compound	symmetry	method	ΔE_f [eV per atom]
intermetallic CuAl₇	Cmmm, orthorhombic	MACE-MPA-0 (machine-learned potential)	0.0